Formula, Space group, System, Method, Remark, Surface energy γ [J/m²]
KTlCdSnTe4, I222, "(010) surface, 12.6 Å film", HSEsol, doubtful: it includes the strain energy of another functional's geometry, 0.2